Simulation summary

When an O atom (bonded to 1 In, 1 Ga and 1 Zn at 1.85 to 2.09 Å) in a-InGaZnO4 model prepared by cooling at 3 K/ps (pristine, quenched model 4) is calculated with LAK on r2SCAN geometries (remark: such values missed their lab check; a learned potential made the glass), the quadrupole coupling C_Q of ¹⁷O is 5.16 MHz.